With CCSD(T)//ωB97X-D3(BJ), we obtain for the gas-phase electron-impact dissociative ionization SnF4(CO) + e⁻ → CO⁺ + SnF4 + 2e⁻ (remark: not checked against measurements) a thermochemical threshold energy at 0 K of 14.22 eV.

With ωB97M-V//ωB97X-D3(BJ), we obtain for gaseous Mn(C2H4)(CO)2 (name: dicarbonyl(ethylene)manganese) (remark: not checked against measurements; spin-contaminated) an adiabatic electron affinity of 1.13 eV.